{"compound": "Ga4SbP3", "space_group": "P-43m", "method": "PET-OMat-S (machine-learned potential)", "energy of mixing from GaSb and GaP in the F-43m structure [meV/atom]": 59.46}
{"compound": "Ga2SbP", "space_group": "P-4m2", "method": "r2SCAN", "energy of mixing from GaSb and GaP in the F-43m structure [meV/atom]": 79.76}